Computed values

monoclinic HfO2 in P2_1/c, vanadium incorporated on the hafnium sublattice, spin-polarized, total moment 1 μB at charge state +2 and 0 μB at charge state +1 / DFT (r2SCAN) (remark: the same atoms are lower as another defect; one charge would lose its carrier to a band; the host also self-traps holes; such energies were too low in their lab check) / vertical hole photoionization energy of the defect in charge state +2: 0.72 eV